[HSE06 on r²SCAN+rVV10 geometries] the 180° domain wall on (100) in polar orthorhombic (Pca21) ZrO2, with the tetragonal pattern kept and the polar layers shifted by half a cell, strained across the polar axis by 0% along a and -1.5% along b (remark: not checked against measurements; the cell's two walls differ): DW energy = 357.6 mJ/m²